1. amorphous GaZnO_x (Ga/Zn = 2/1), H atom (neighbours Ga at 1.63 Å (which has 3 O), Zn at 1.87 Å (3 O); nearest O at 2.77 and 2.81 Å) at an O vacancy holding one H (charge 0; as H on metal; the missing O was bonded to 2 Ga and 1 Zn; nearest metals Zn at 1.7 Å, Ga at 1.8 Å, Ga at 2.2 Å, Zn at 3.8 Å and Zn at 3.8 Å): HSE06 on r2SCAN geometries (remark: not checked against measurements; a learned potential made the glass; the structure isn't a minimum in HSE06; it may ionize in a larger cell; this form is never the stable one in HSE06) isotropic ¹H hyperfine coupling 27.8 MHz, principal ¹H hyperfine value (smallest in size) 24.1 MHz, principal ¹H hyperfine value (middle in size) 25.1 MHz, principal ¹H hyperfine value (largest in size) 34.3 MHz
2. low-density a-InGaZnO₄ model with ρ = 5.53 g·cm⁻³, H atom (neighbours Zn at 1.61 Å (which has 3 O), In at 2.13 Å (4 O); nearest O at 2.50 and 2.81 Å) at an O vacancy with one H 2.6 Å away (charge 0; as H on metal; the missing O was bonded to 1 Ga and 3 Zn; the metals nearest to the vacant site are Ga at 2.0 Å, Zn at 2.3 Å, Zn at 2.6 Å, Zn at 2.8 Å and Zn at 3.3 Å): LAK on r2SCAN geometries (remark: not checked against measurements; a learned potential made the glass; the structure isn't a minimum in HSE06; it may ionize in a larger cell; this form is never the stable one in HSE06) isotropic ¹H hyperfine coupling 24.2 MHz, principal ¹H hyperfine value (smallest in size) 22.8 MHz, principal ¹H hyperfine value (middle in size) 23.0 MHz, principal ¹H hyperfine value (largest in size) 26.9 MHz
3. amorphous GaZnO_x (Ga/Zn = 1/1), H atom (neighbours Ga at 1.60 Å (which has 3 O), Ga at 2.02 Å (3 O); nearest O at 2.60 and 2.70 Å) at an O vacancy holding one H (charge 0; as H on metal; the missing O was bonded to 2 Ga and 2 Zn; nearest metals Ga at 1.7 Å, Ga at 1.9 Å, Zn at 2.2 Å, Zn at 2.4 Å and Zn at 3.5 Å): LAK on r2SCAN geometries (remark: not checked against measurements; a learned potential made the glass; this form is never the stable one in HSE06) isotropic ¹H hyperfine coupling 66.7 MHz, principal ¹H hyperfine value (smallest in size) 60.0 MHz, principal ¹H hyperfine value (middle in size) 61.6 MHz, principal ¹H hyperfine value (largest in size) 78.4 MHz
4. amorphous In-Zn oxide (In:Zn = 1:5), H atom (neighbours Zn at 1.69 Å (which has 3 O), Zn at 1.76 Å (4 O); nearest O at 2.41 and 2.55 Å) at an O vacancy with one H 2.7 Å away (charge 0; as H on metal; the missing O was bonded to 1 In and 2 Zn; the metals nearest to the vacant site are In at 1.7 Å, Zn at 2.2 Å, Zn at 2.5 Å, Zn at 2.6 Å and Zn at 3.1 Å): HSE06 on r2SCAN geometries (remark: not checked against measurements; a learned potential made the glass; this form is never the stable one in HSE06) isotropic ¹H hyperfine coupling 56.7 MHz, principal ¹H hyperfine value (smallest in size) 55.0 MHz, principal ¹H hyperfine value (middle in size) 55.3 MHz, principal ¹H hyperfine value (largest in size) 59.9 MHz
5. amorphous In-Zn oxide (In:Zn = 2:1), H atom (neighbours In at 1.82 Å (which has 4 O), In at 2.01 Å (5 O); nearest O at 2.74 and 2.82 Å) at an O vacancy holding one H (charge 0; as H on metal; the missing O was bonded to 3 In; nearest metals In at 2.1 Å, In at 2.2 Å, In at 2.8 Å, In at 2.9 Å and In at 3.5 Å): HSE06 on r2SCAN geometries (remark: not checked against measurements; a learned potential made the glass; the structure isn't a minimum in HSE06; this form is never the stable one in HSE06) isotropic ¹H hyperfine coupling 25.9 MHz, principal ¹H hyperfine value (smallest in size) 22.8 MHz, principal ¹H hyperfine value (middle in size) 23.3 MHz, principal ¹H hyperfine value (largest in size) 31.6 MHz